L21 TiAlCo2 | EAM (force field) | energy of mixing ΔE_mix (reference states: TiCo and AlCo, both in space group Pm-3m): 24.06 meV/atom